crystal; symmetry; case; theory; result
ordered Sn0.4Ge0.3Si0.3; Imm2, No. 44; -1.5% [001] uniaxial strain; PBE; "maximum first-shell Si–neighbour separation r_max 2.619 Å; mean transverse normal strain 0.455 %"
ordered Ge0.375Si0.625; Amm2, No. 38; -1.6% [010] uniaxial strain; LDA; "maximum first-shell Si–neighbour separation r_max 2.379 Å; mean transverse normal strain 0.334 %"
β-Y2Si2O7; C2/m; +1.5% biaxial strain in the (001) plane; PBEsol; "maximum first-shell Si–neighbour separation r_max 1.648 Å; strain along the (001) plane normal -1.742 %"
TiNbSi4; Pmma; -4.5% biaxial strain in the (001) plane; r2SCAN; "maximum first-shell Si–neighbour separation r_max 3.185 Å; strain along the (001) plane normal 3.961 %"
ordered Zr0.25Ti0.75Si; Pm, No. 6; +2.4% equibiaxial strain in (100); PBE; "maximum first-shell Si–neighbour separation r_max 2.891 Å; strain along the (100) plane normal -1.228 %"
ordered Ge0.75Si1.25C; Pm, No. 6; +2.4% equibiaxial strain in (100); r2SCAN; "maximum first-shell Si–neighbour separation r_max 2.486 Å; strain along the (100) plane normal -2.084 %"
ordered Hf0.5Ti0.5Si2; F222, No. 22; +2% [001] uniaxial strain; PBE; "maximum first-shell Si–neighbour separation r_max 3.328 Å; mean transverse normal strain -0.299 %"
ordered Ge0.5Si2.5N4; Pm, No. 6; -1.5% equibiaxial strain in (001); PBE; "maximum first-shell Si–neighbour separation r_max 1.764 Å; strain along the (001) plane normal 1.085 %"
ordered Ge0.1875Si0.8125; Cm, No. 8; +1% [100] uniaxial strain; PBE; "maximum first-shell Si–neighbour separation r_max 2.439 Å; mean transverse normal strain -0.170 %"
NbWSi4; C2/m; +0.75% biaxial strain in the (100) plane; PBE; "maximum first-shell Si–neighbour separation r_max 2.723 Å; strain along the (100) plane normal -0.300 %"
Pt3PdGe2Si2; Pm; at 2 GPa; r2SCAN; "maximum first-shell Si–neighbour separation r_max 2.606 Å; volume strain εV -1.190 %"
MoPt2Si3; Pmc21, No. 26; +1% [100] uniaxial strain; r2SCAN; "maximum first-shell Si–neighbour separation r_max 2.738 Å; mean transverse normal strain -0.301 %"
Hf2Ni3Si4; Cmce, No. 64; +3% equibiaxial strain in (001); PBE; "maximum first-shell Si–neighbour separation r_max 2.869 Å; strain along the (001) plane normal -2.017 %"
NbW3Si8; Cmmm, No. 65; +2% [010] uniaxial strain; PBEsol; "maximum first-shell Si–neighbour separation r_max 2.693 Å; mean transverse normal strain -0.391 %"
HfZrSi3; Cc, No. 9; -3.6% equibiaxial strain in (001); r2SCAN; "maximum first-shell Si–neighbour separation r_max 3.489 Å; strain along the (001) plane normal 6.589 %"
ZrPtSi2; Pmn21, No. 31; -; PBEsol; maximum first-shell Si–neighbour separation r_max 2.917 Å
Si4CSn3; Pm, No. 6; P = 0.5 GPa; r2SCAN; "maximum first-shell Si–neighbour separation r_max 2.590 Å; volume strain εV -0.622 %"
ordered Hf0.25Ti0.75Si2; Amm2, No. 38; -3% equibiaxial strain in (100); PBEsol; "maximum first-shell Si–neighbour separation r_max 3.072 Å; strain along the (100) plane normal 1.841 %"
C54-titanium disilicide; -; -1.2% [010] uniaxial strain; PBE; "maximum first-shell Si–neighbour separation r_max 2.793 Å; mean transverse normal strain 0.081 %"
ordered Si0.5Ge0.5; C2/c, No. 15; P = 1.5 GPa; r2SCAN; "maximum first-shell Si–neighbour separation r_max 2.388 Å; volume strain εV -1.692 %"
ordered PtSi0.25Ge0.75; Pm, No. 6; +0.5% equibiaxial strain in (010); PBEsol; "maximum first-shell Si–neighbour separation r_max 2.617 Å; strain along the (010) plane normal -0.621 %"
IrNiSi2; Pmn21, No. 31; +1.5% equibiaxial strain in (001); PBE; "maximum first-shell Si–neighbour separation r_max 2.792 Å; strain along the (001) plane normal -1.383 %"
ordered Sn0.5Si0.5O2; C2, No. 5; +1.2% equibiaxial strain in (010); PBE; "maximum first-shell Si–neighbour separation r_max 1.634 Å; strain along the (010) plane normal -0.609 %"
HfSi2N4; Pm; -1% uniaxial strain along [010]; LDA; "maximum first-shell Si–neighbour separation r_max 1.825 Å; mean transverse normal strain 0.232 %"
W3GeSi5; Fmm2, No. 42; P = 16 GPa; r2SCAN; "maximum first-shell Si–neighbour separation r_max 2.604 Å; volume strain εV -6.017 %"
GeSi2O6; C222, No. 21; P = 6 GPa; PBEsol; "maximum first-shell Si–neighbour separation r_max 1.607 Å; volume strain εV -4.835 %"
GeSi3C3Sn; Pmm2, No. 25; -; PBE; maximum first-shell Si–neighbour separation r_max 1.928 Å
PtNiGeSi; Pmc21; +0.5% biaxial strain in the (001) plane; PBEsol; "maximum first-shell Si–neighbour separation r_max 2.469 Å; strain along the (001) plane normal -0.483 %"
TaWMo2Si8; Cmm2, No. 35; P = 1.5 GPa; PBEsol; "maximum first-shell Si–neighbour separation r_max 2.646 Å; volume strain εV -0.689 %"
ordered TiSi0.5Ge0.5; Pmmm, No. 47; -0.5% equibiaxial strain in (001); PBEsol; "maximum first-shell Si–neighbour separation r_max 2.886 Å; strain along the (001) plane normal 0.775 %"
GeSi2N4; Imma, No. 74; +2.4% [100] uniaxial strain; PBEsol; "maximum first-shell Si–neighbour separation r_max 1.937 Å; mean transverse normal strain -0.408 %"
orthorhombic nickel monosilicide; Pnma, No. 62; -; PBE; maximum first-shell Si–neighbour separation r_max 2.677 Å